Calculated properties

formula & space group & system & theory & remark & result & observed \\
\hline
Mg₄PdRh & Cmmm & - & HSE06 & - & calculated electronic band gap 0.0 eV & - \\
Sc₂GaSb & Cmcm & - & HSE06 & - & calculated electronic band gap 0.0 eV & - \\
Ag₃RuF₇ & Cm & - & PBEsol & - & formation enthalpy -1.3 eV atom⁻¹ & - \\
Hf5Se4 & I4/m & - & SevenNet-0 (machine-learned potential) & - & Hill-averaged shear modulus GH 18.91 GPa; Hill Young's modulus EH 52.38 GPa; elastic constant C11 87.31 GPa; elastic constant C12 76.17 GPa; elastic constant C13 57.93 GPa; elastic constant C33 130.3 GPa & - \\
PbSnMgTe₃ & C2/m & C2 chemical order, 57% hetero-pairs & MACE-MPA-0 (machine-learned potential) & doubtful: a label or description may not fit the structure that was computed & formation enthalpy -0.5 eV atom⁻¹ & - \\
monoclinic WO₃ & P2₁/c & - & r2SCAN & - & electron effective mass m* 0.45 m_e & electron mass 0.9 m_e (298 K, approximate value) \\
CuNiAl₁₂ & R-3 & uniaxial ε_[11-20] = -1.5%, ε⊥ = 0 & EAM (force field) & - & strain energy Es 1.704 meV atom⁻¹; tension-positive uniaxial stress -2.332 GPa & - \\
Nb₃Co₂NiSi₃ & P3m1 & under uniaxial strain of +2% in the [0001] direction & PBEsol & - & density of states within about 0.2 eV of the Fermi energy 0.429 states/eV per atom; strain energy Es 2.754 meV atom⁻¹; tension-positive uniaxial stress 3.392 GPa & - \\